Simulation summary

Crystal & Symmetry & Functional & Mean hole mass in HSE06 [mₑ] \\
\hline
rhombohedral MgCaSbCl & R-3m & HSE06 with spin-orbit coupling where it matters, averaged at 300 K, over all directions & 0.47 \\